ZnPdAl2 in Fm-3m / DFT-PBE / density of states N(E) averaged over approximately E_F ± 0.2 eV 0.496 states/eV per atom / average v_F 7.376 10⁵ m/s
Ni4AuCuSn2 in R-3m / PW91 / density of states N(E) averaged over approximately E_F ± 0.2 eV 0.500 states/eV per atom
Cs₂AuMnCl₆ in P3̄m1, trigonal / DFT-PBE / density of states N(E) averaged over approximately E_F ± 0.2 eV 0.538 states/eV per atom / spin polarization near the Fermi level 79.50 % / largest on-site spin moment 4.048 μ_B
InGa₃N₃Sb in P3m1, trigonal, under biaxial strain of -1.5% in the (0001) plane / DFT (LDA) / density of states N(E) averaged over approximately E_F ± 0.2 eV 0.128 states/eV per atom